Computed values

HSE06 run on Al4Ti2Sc [I4/mmm] finished: density of states within about 0.2 eV of the Fermi level = 0.601 states/eV per atom, shear modulus (Hill average) = 75.92 GPa, Young's modulus (Hill average) = 184.1 GPa, elastic constant C11 = 179.4 GPa, elastic constant C12 = 82.85 GPa, elastic constant C13 = 60.24 GPa
rev-vdW-DF2+U run on Pd3La2 [Immm] finished: density of states within about 0.2 eV of the Fermi level = 0.722 states/eV per atom